amorphous 1:3:2 indium-gallium-zinc oxide, Zn atom (bonded to 4 O; 3.90 Å from the defect) at interstitial H (charge +1; as a hydroxyl; nearest metals Ga at 2.3 Å, Ga at 2.4 Å, Zn at 2.5 Å, Zn at 2.9 Å and Ga at 3.1 Å); DFT (r2SCAN) (remark: not checked against measurements; a learned potential made the glass; includes a lasting rearrangement of the glass; without the cell's charged background, about 0.2 eV higher per unit of positive charge; with the core hole its sign may differ); Zn 1s XPS binding energy shift (initial-state approximation) referenced to the mean of all Zn sites in the defect-free film -0.12 eV; initial-state Zn 1s core-level binding energy shift relative to the same atom in the defect-free structure 0.01 eV
α-cristobalite SiO₂(101) with a single-silanol density of 4.9 nm⁻², band of the bend of CH bonded to two C and Ir (the 4th highest in wavenumber of 5 such; 2 modes per cell) at the reacting site after the step O-H* + Ir(MeCp)(chd) → O-Ir(chd)* + MeCpH (chd = 1,3-cyclohexadiene), in-plane cell area of 1.6 nm²; DFT (PBEsol) (remark: not checked against measurements; the product may have lower forms; rough, from few k-points); sum of the two in-plane components of the infrared intensity per cell 2.6 km/mol
Ruddlesden-Popper Sr4Ti3O10 with 1 Ca for Sr in 2 formula units, stress-free, space group P1; r2SCAN+rVV10 (remark: not checked against measurements); effective number of nearest neighbors around Ca 7.2; Δr_max(Ca) from the ideal site 0.17 angstrom; average Ti bond length 1.950 angstrom; shortest Ti bond length 1.903 angstrom; effective number of nearest neighbors around Ti 6; Δr_max(Ti) from the ideal site 0.10 angstrom
alpha-Al2O3 (space group R-3c), La on Al's site next to Y on Al's site, charge +2, spin 1, about C1 symmetry, nucleus: O with 4 Al at 1.86 to 1.99 Å, 2.55 Å from the atom with the most spin; hybrid DFT (HSE06); N_p↑ − N_p↓ in the atom's PAW sphere 0.030 electrons